{"compound": "W6Mo5Cr", "space_group": "P-1", "method": "r2SCAN meta-GGA", "NN W–Cr separation [Å]": 2.69, "NN Mo–Cr separation [Å]": 2.70, "NN W–Mo separation [Å]": 2.70}
{"compound": "NbPtCuZn intermetallic", "space_group": "#216", "method": "r2SCAN meta-GGA", "NN Nb–Cu separation [Å]": 2.67, "NN Nb–Pt separation [Å]": 2.67, "NN Pt–Zn separation [Å]": 2.67}
{"compound": "magnesium zinc germanide MgZnGe", "space_group": "#129", "method": "r2SCAN meta-GGA", "NN Zn–Ge separation [Å]": 2.61, "NN Mg–Ge separation [Å]": 2.70}
{"compound": "niobium nickel phosphide NbNi3P2", "space_group": "#6", "method": "r2SCAN meta-GGA", "NN Ni–P separation [Å]": 2.14, "NN Nb–P separation [Å]": 2.49}
{"compound": "Ba4Ag intermetallic", "space_group": "#43", "method": "r2SCAN meta-GGA", "NN Ba–Ag separation [Å]": 3.31}
{"compound": "Zr10Ga3Bi3 intermetallic", "space_group": "#189", "method": "r2SCAN meta-GGA", "shortest Zr–Zr distance [Å]": 2.75, "NN Zr–Ga separation [Å]": 2.84, "NN Zr–Bi separation [Å]": 2.92}
{"compound": "Ca3PdCu8 intermetallic", "space_group": "#160", "method": "r2SCAN meta-GGA", "shortest Cu–Cu distance [Å]": 2.51, "NN Pd–Cu separation [Å]": 2.82, "NN Ca–Cu separation [Å]": 2.83}
{"compound": "tungsten manganese phosphide WMnP", "space_group": "#11", "method": "r2SCAN meta-GGA", "NN Mn–P separation [Å]": 2.27, "NN W–P separation [Å]": 2.43}
{"compound": "BaSrBiMgO6", "space_group": "F-43m", "method": "r2SCAN meta-GGA", "NN Mg–O separation [Å]": 2.05, "NN Bi–O separation [Å]": 2.07, "NN Ba–O separation [Å]": 2.92, "NN Sr–O separation [Å]": 2.92}
{"compound": "Au14GeSb", "space_group": "#38", "method": "r2SCAN meta-GGA", "NN Au–Ge separation [Å]": 2.88, "shortest Au–Au distance [Å]": 2.91, "NN Au–Sb separation [Å]": 2.92}
{"compound": "BaAg3Sb2", "space_group": "C2/m", "method": "r2SCAN+rVV10", "NN Ag–Sb separation [Å]": 2.78, "NN Ba–Sb separation [Å]": 3.53}
{"compound": "V5Zn", "space_group": "C2/m", "method": "r2SCAN meta-GGA", "shortest V–V distance [Å]": 2.55, "NN V–Zn separation [Å]": 2.61}
{"compound": "Ta2Mn3Ir intermetallic", "space_group": "#166", "method": "r2SCAN meta-GGA", "shortest Mn–Mn distance [Å]": 2.48, "NN Mn–Ir separation [Å]": 2.53, "NN Ta–Ir separation [Å]": 2.91}
{"compound": "calcium ruthenium fluoride CaRuF6", "space_group": "#148", "method": "r2SCAN meta-GGA", "NN Ru–F separation [Å]": 1.92, "NN Ca–F separation [Å]": 2.26}
{"compound": "Sr4PdGa intermetallic", "space_group": "#15", "method": "r2SCAN meta-GGA", "NN Sr–Pd separation [Å]": 3.15, "NN Sr–Ga separation [Å]": 3.32}
{"compound": "lanthanum scandium selenide LaSc4Se6", "space_group": "#63", "method": "r2SCAN meta-GGA", "NN Sc–Se separation [Å]": 2.71, "NN La–Se separation [Å]": 2.97}